Simulation summary

Formula  Case  Theory  Remark  Initial-state adsorption energy Ead (negative for binding) [eV]  Reaction energy from separated reactants to separated products [eV]  Reaction energy before product desorption (relative to isolated reactants) [eV]  E_des of the gaseous product [eV]
Si(100)-(2×1), with one H on each dimer atom  etch step (*Si)2(*SiH)Si• + HBr(g) → (*Si)2(*SiH)SiBr + H(g) (the dangling bond taking Br from HBr), 1.18 nm² cell  r2SCAN+rVV10  not checked against measurements  -0.30  0.24  0.20  0.03